amorphous germanium-sulfur (50 at.% Ge and 50 at.% S) by r2SCAN with HSE06's shift (remark: a learned potential made the glass) => refractive index at 1550 nm 3.261
a-Te0.75Se0.17Ge0.08 by r2SCAN with HSE06's shift (remark: a learned potential made the glass) => refractive index at 1550 nm 4.461